crystal, system, method, remark, "E_seg at the most favorable segregation site, relative to a substitutional site in bulk Mo (negative if bound) [eV]"
Ru at the Σ5 (210)[001] symmetric tilt grain boundary in bcc Mo, one solute atom per 0.89 nm², PBEsol, the same calculation in r2SCAN missed its lab check, -0.92